Simulation summary

orthorhombic Cs2MnO4 (cesium manganate) in Pnma; r2SCAN+U (remark: the magnetic order is undecided); net magnetization: 0.1 Bohr magnetons per atom
cubic Rb2FeCl6 in Fm-3m; r2SCAN+U+rVV10; net magnetization: 0.4 Bohr magnetons per atom